Simulation summary

amorphous Al₂O₃/amorphous InGaZnO₄ heterostructure, added In atom (bonded to 5 O at 2.01 to 2.13 Å; 5.1 Å into the amorphous Al2O3 from the interface) at In on Al's site (charge 0; 5.1 Å into the amorphous Al2O3 from the interface) in a stack
functional: r2SCAN ΔSCF on HSE06 geometries
remark: atoms' shifts narrowly missed their lab check; one small model of the interface
difference of the In 3d binding energy from that of gaseous InCl3 (the solid's counted on a scale that puts the mean O 1s line of the amorphous Al2O3 at 531 eV, and the gas's from the vacuum level): -8.92 eV

beta-silicon nitride, C-vacancy pair (C_Si–V_N), on the N site with 3 Si neighbours at a mean 1.73 Å, net spin 1 μB at charge +2 and 0 μB at charge +1
functional: HSE
remark: one charge is never the lowest (negative U); such energies were too low in their lab check
classical (Franck-Condon) emission energy for radiative electron capture at charge +2: 3.68 eV
vertical hole photoionization energy of the defect in charge state +2: 2.08 eV

beta-Ga2O3 (space group C2/m), Hg on Ga's site, charge 0, spin 1/2, on the Ga site with 6 O at a mean 2.00 Å, about C1 symmetry, nucleus: Ga with 6 O at 1.92 to 2.10 Å, 3.19 Å from the atom with the most spin
functional: DD-PBE0 on HSE06 geometries
CQ(⁶⁹Ga): 14.2 MHz
Voronoi spin population of the atom: -0.003 electrons

clean 2×2 adatom–rest-atom reconstructed Si(111), etch step CCl4(g) → CCl3 (on 1 Si) + Cl (on 1 Si) (CCl4 breaking its C-Cl bond), 1.54 nm² cell
functional: r2SCAN+rVV10
remark: not checked against measurements
E_ads before reaction (negative = bound): -0.60 eV
reaction energy from the separated reactants to the product: -3.70 eV

diamond (carbon), As-H pair (As_C–Hᵢ), net spin 1 μB at charge +1 and 0 μB at charge 0, in a metastable form at charge +1
functional: r²SCAN
remark: the pair isn't bound at some charges; such barriers missed their lab check, and real ones can be far lower
Marcus barrier height for hole trapping at the defect with charge 0: 0.67 eV

the reaction SiH2I2* → SiH2I* + I* on Si-terminated NiSi2(111) precovered with 8.7 Cl per nm², 1.15 nm² cell
functional: r2SCAN+rVV10//rev-vdW-DF2
remark: the same calculation in rev-vdW-DF2 missed its lab check on clean surfaces' barriers; the barrier may be too high, as the path starts above the reactants' lowest state; the surface itself rearranges; the layer rearranges into a higher form than its reference, and a lower one may exist; it binds differently on the clean surface
ΔETS relative to the clean surface (gas-phase reference for both): 2.55 eV

interstitial O near the interface of amorphous HfO2 on amorphous InGa3Zn2O8, 0.1 Å into the amorphous HfO2 from interface 2, bonded to 1 In + 2 O at charge +2, bonded to 2 Ga + 1 In + 1 Zn at charge -2, Fermi level at the VBM of amorphous InGa3Zn2O8, against O2 molecules
functional: HISS
remark: one site in one model; its depth differs with its charge; not checked against measurements
E_f (q = +2): -2.12 eV

single Ru atom adsorbed at an A-type, square-microfaceted step of Re(0001)
functional: transition-state theory on r2SCAN+rVV10
remark: this method missed its lab check on barriers
jump rate per path over the step edge to the lower terrace at 25 °C: 2.2e-06 s⁻¹
jump rate per path over the step edge to the lower terrace at 100 °C: 0.011 s⁻¹
jump rate per path over the step edge to the lower terrace at 250 °C: 160 s⁻¹
jump rate per path over the step edge to the lower terrace at 400 °C: 35000 s⁻¹

hydroxylated α-Al₂O₃(1-102) with terminal and bridging OH densities of 4.1 and 4.1 nm⁻² respectively, ordered monolayer of the aminosilane C14H16F17NSi (O-H* + R-SiMe2(NMe2) → O-SiMe2R* + HNMe2, R = 1H,1H,2H,2H-perfluorodecyl), 2.74 molecules per nm², 2 per cell
functional: rev-vdW-DF2
remark: not checked against measurements
reaction energy per molecule relative to the uncoated surface and gas-phase molecules (negative = favorable): -1.40 eV
areal reaction energy ΔE/A (uncoated surface and gas as reference, ΔE < 0 favorable): -3.8 eV/nm²

the reactant complex of the gas-phase oxidative addition Ru(CO)4 + PH3 → RuH(PH2)(CO)4, singlet
functional: PBE0-D3(BJ)//ωB97X-D3(BJ)
remark: not checked against measurements
H_rel (298 K, separated reactants as zero): -131.4 kJ/mol

the gas-phase ligand exchange MoOCl4 + In(CH3)3 → MoO(CH3)Cl3 + In(CH3)2Cl
functional: ωB97X-D3(BJ)
length of the new molybdenum–carbon bond in the first reaction product: 2.16 angstrom
Mayer bond order of the first product's new molybdenum–carbon bond: 1.03
Hirshfeld charge of Mo in the first product: 0.81 e
distance between the newly bonded In and Cl atoms in the second product: 2.36 angstrom
MBO of the newly formed In–Cl bond in product 2: 0.92
Hirshfeld charge of the indium atom in the second product: 0.62 e

hydroxyl-covered anatase TiO₂(001) with a terminal OH density of 4.7 × 10¹⁴ cm⁻², Cl atom (bonded to Zr) of intact adsorbed ZrCl4, coverage 0.78 per nm²
functional: PBEsol ΔSCF on r2SCAN+rVV10 geometries
remark: not checked against measurements; the real surface's full reconstruction is left out
Cl 2p3/2 binding energy minus that of Cl bonded to Zr in gaseous ZrCl₄: -2.79 eV

Ta4N3 (space group I4/mmm), H migration by the interstitial mechanism, at the highest saddle for diffusion in three dimensions, H next to 2 Ta and 2 N
functional: r²SCAN
ħω of H (softer of two modes perpendicular to the path, fixed host): 144 meV
vibrational quantum of H for the higher of two modes orthogonal to the reaction coordinate (rigid host): 362 meV

NO adsorbed on low-cristobalite SiO₂(101) with a surface F density of 4.9 nm⁻², coverage 0.61 per nm², intact
functional: r2SCAN+rVV10
shortest nonbonded N···Si distance between adsorbate N and surface Si: 3.40 angstrom
largest Δd(N-O) on adsorption: -0.001 angstrom

bare Rh(111), band of the O-C stretch of CH3 bonded to O (one mode per cell) at the reacting site before the step OMe* + H* → MeOH (earlier: MeOH dissociates at a bond to H), 1.0 nm² cell
functional: r2SCAN+rVV10
average length of the bonds undergoing the stretching vibration: 1.427 angstrom
longitudinal Cartesian force constant between the bonded atoms: 17.6 eV/Å²

SiGe cluster model Ge(SiH₃)₂(OH)-H undergoing Ge-H oxidation by aqueous HO₂⁻, 3 further explicit waters, etchant at 1 mol/L, an alternative to the lowest path found, multistep oxidation
functional: LC-ωPBE-D3(BJ)/SMD//B3LYP-D4
remark: this method missed its lab check; rough, as a constrained structure stands in for a saddle; ωB97M-V's barriers for Ge and SiGe are far above those from measured etch rates
ΔG‡(25 °C, largest rise from reactants or any earlier minimum): 142.4 kJ/mol

gas-phase reaction Ti(N(CH3)2)4 + cyclo[NHSiH2NHSiH2] → Ti(NHSiH2NHSiH2N(CH3)2)(N(CH3)2)3, second reactant: a molecular model of a silazane ring of two Si; surface modeled: silicon nitride
functional: ωB97X-D3(BJ)
remark: a structure keeps a stray imaginary mode
d(Si–N) of the reacting bond in the second reactant: 1.73 angstrom
Mayer bond order in reactant 2 of the Si–N bond involved in the reaction: 1.05
Hirshfeld charge of the reacting Si atom in the second reactant: 0.42 e

gallium(III) arsenide (GaAs), As-Te pair (As_Ga–Te_As), charge +1, atom: Ga with 3 As at 2.43 to 2.44 Å and 1 Te at 2.64 Å, 2.6 Å from the defect
functional: r²SCAN
net Bader charge on Ga in the ground state: 0.65 e
shift in the QTAIM atomic charge of Ga from its value in the defect-free crystal: -0.02 e

As at the Σ9 (114)[1-10] symmetric tilt grain boundary in bcc Mo, substituting on the most open Mo site, one solute atom per 0.84 nm²
functional: r²SCAN
remark: this method missed its lab check
solute segregation energy, referenced to a substitutional site in bulk Mo (negative values favour segregation): -0.39 eV

the aqueous cleavage of the Si-O bond of Si(OSiH3)2(OH)-OSiH3 (a cluster model of SiO2) by H3PO4 with H3O⁺, 3 further explicit waters, etchant at 1 mol/L, its parts already together, associative path
functional: PBE0-D3(BJ)/SMD//B3LYP-D4
remark: this method missed its lab check; the change with temperature is unreliable
log₁₀(k_TST/s⁻¹) per bond (80 °C, [preassociated etchant] = 1 M): -0.5
log₁₀(k_TST/s⁻¹) per bond (160 °C, [preassociated etchant] = 1 M): -0.3

amorphous In-Ga-Zn-O (In:Ga:Zn = 3:1:2), O atom (neighbours Ga at 1.86 Å (which has 4 O), In at 2.09 Å (5 O), In at 2.13 Å (5 O)), defect-free, quenched sample 5, 1 eV broadening, energy scale calibrated to ZnO's measured peak
functional: r2SCAN with half a core hole
remark: not checked against measurements; a learned potential made the glass
absolute height of the 1st of 3 peaks in the oxygen K-edge absorption spectrum: 1.15 Mb
cross section at the 2nd of 3 maxima in the O K-edge NEXAFS: 0.94 Mb
absolute height of the 3rd of 3 oxygen K-edge absorption peaks: 0.78 Mb

4H-SiC(0001) with one OH on every top-layer Si atom, ordered monolayer of the silanetriol C11H24O3Si (O-H* + R-Si(OH)3 → O-Si(OH)2R* + H2O, R = undec-10-enyl), 4.07 molecules per nm², 1 per cell
functional: BEEF-vdW on rev-vdW-DF2 geometries
remark: this kind of calculation missed its lab check; on the hexagonally stacked one of this polytype's two terraces; such changes were mostly too negative; the silanes aren't cross-linked; the uncoated slab has two close forms, which differ in work function
work function shift ΔΦ on coating (vacuum-level step, excluding band bending): 1.23 eV

SiH3CH3 adsorbed on Si-terminated tetragonal MoSi2(112) precovered with 19.4 Mo per nm², 1.24 nm² cell
functional: RPBE//rev-vdW-DF2
remark: the same calculation in rev-vdW-DF2 missed its lab check on clean surfaces; an adsorbed state may be short-lived; it may split as it lands; it binds differently on the clean surface
ΔΔE_ads vs. clean surface (positive = weaker binding): -1.63 eV

Si-H bond scission in SiF₃-H by HF₂⁻ with NH₄⁺ in water, 3 further explicit waters, etchant at 1 mol/L, its parts already together, associative path
functional: ωB97M-V/C-PCM//B3LYP-D4
remark: this method missed its lab check
relative Gibbs energy of the pre-reactive complex (25 °C, separated reactants as zero): 31.7 kJ/mol
relative Gibbs energy of intermediate 1 (adduct, 25 °C, separated reactants = 0): 15.1 kJ/mol
free energy of the second transition state (formation of the Si–F bond) relative to the isolated reactants at 25 °C: 24.1 kJ/mol
relative Gibbs energy of the adduct INT2 (25 °C, separated reactants as zero): 6.8 kJ/mol
Gibbs free energy of the third intermediate (adduct) relative to the separated reactants at 25 °C: -16.4 kJ/mol
ΔG(TS4) relative to reactants at infinite separation, Si-F forms, H transfer, 25 °C: 9.3 kJ/mol

hexagonal molybdenum monocarbide (MoC) (space group P-6m2), K diffusion via vacancies, on Mo's site, paired with a vacancy of Mo, rich limits set by the pure elements or spontaneous vacancies, ignoring other compounds
functional: r²SCAN
remark: this method missed its lab check; diffusion in real samples may be far faster
Ea for diffusion, equilibrium cv, Mo-rich: 7.45 eV
Ea for diffusion, equilibrium cv, C-rich: 7.02 eV

cyclo[CCH₂CH₂CHCCHCH₂CH]_ad + O_ad → cyclo[CCHCH₂CHCCHCH₂CH]_ad + OH_ad on the (111) surface of Pt
functional: harmonic transition-state theory on r2SCAN+rVV10//rev-vdW-DF2
remark: the same calculation in rev-vdW-DF2 missed its lab check on barriers
200 °C forward rate constant per site at unit coverages, log10(k/s⁻¹): -1.8
300 °C forward rate constant per site at unit coverages, log10(k/s⁻¹): 0.9
400 °C forward rate constant per site at unit coverages, log10(k/s⁻¹): 2.7
common logarithm of the rate constant of the back reaction in s⁻¹ per site, at 300 °C and unit coverages: 0.3

gaseous HNEtMe, name: ethylmethylamine
functional: binary-encounter-Bethe (BEB) theory on G0W0 levels//ωB97X-D3(BJ)
remark: not checked against measurements
Maxwellian EII rate coefficient at kT_e = 2 eV: 2.6e-16 m³/s
Maxwellian EII rate coefficient at kT_e = 3 eV: 2.1e-15 m³/s
Maxwellian EII rate coefficient at kT_e = 5 eV: 1.4e-14 m³/s
Maxwellian EII rate coefficient at kT_e = 10 eV: 7.8e-14 m³/s

clean Cu(111) surface, C atom (bonded to 3 H and C) of intact adsorbed HNEtMe, coverage 1.14 per nm²
functional: r2SCAN ΔSCF on r2SCAN+rVV10 geometries
remark: its lab check passed, but had no case like this; the hole is probably overscreened in this small cell
C 1s BE (vs. EF, one-point calibration to experiment): 284.93 eV

gaseous Te(NMe2), name: (dimethylamido)tellurium
functional: binary-encounter-Bethe (BEB) theory on Hartree-Fock orbitals with an ωB97M-V threshold
remark: this method missed its lab check; its ionization threshold is unsure
peak electron-impact TICS: 13.2 Å²

polar orthorhombic (Pca21) Hf0.5Zr0.5O2 with Sr on 6.25% of the cation sites and compensating vacancies on 3.12% of the O sites, (111) film at +2% biaxial strain, one quasi-random Hf15Zr15Sr2O62 cell, uniform polarization reversal with the polar and spacer layers swapping roles
functional: HSE06 on r2SCAN+rVV10 geometries
remark: not checked against measurements
energy barrier for polarization reversal: 31.8 meV per formula unit

orthorhombic (oIII, Pca2_1) HfO₂ with 3.12% of its oxygen sites left vacant without charge compensation, (111) film at 0% biaxial strain, Hf32O62 cell, uniform polarization reversal with the polar and spacer layers swapping roles
functional: r2SCAN+rVV10
remark: not checked against measurements; another path to the same state is lower
energy barrier for polarization reversal: 102.9 meV per formula unit

ferroelectric LN (space group R3c), Cd-on-Li substitution (Cd_Li)
functional: DD-RSH-CAM
d_min(Cd–O), q = +1: 2.16 angstrom
Cd displacement from the ideal lattice site, charge state +1: 0.23 angstrom
d_min(Cd–O), q = 0: 2.17 angstrom
Cd displacement from the ideal lattice site, charge state 0: 0.18 angstrom